DFT results

formula & symmetry & method & result \\
\hline
Ag$_{8}$AlGa$_{2}$ & C2/m & r²SCAN & interband contribution to ε$_{2}$ at 3 eV 7.5; interband contribution to ε$_{2}$ at 5 eV 3.7 \\
InSZr$_{2}$ & R3m & r²SCAN & real part of the dielectric constant at a wavelength of 633 nm 3.1; imaginary part of the dielectric function at 633 nm 24 \\